First-principles data

* CaLaPb6 (Fm-3m): r2SCAN volume 30.1 Å³/atom
* Mg2CdHgSe4 (Pm), +0.5% biaxial strain in the (100) plane: HSE06 computed smallest direct gap 1.743 eV
* CaTiV2O8 (No. 119): PET-MAD-S 1.6 (machine-learned potential) elastic constant C44 29.02 GPa, Poisson's ratio (Hill average) 0.346, longitudinal speed of sound in a polycrystal 7.426 km/s, transverse speed of sound in a polycrystal 3.603 km/s, elastic Debye temperature 528.9 K
* KYF4 (No. 123): LDA computed band gap 6.63 eV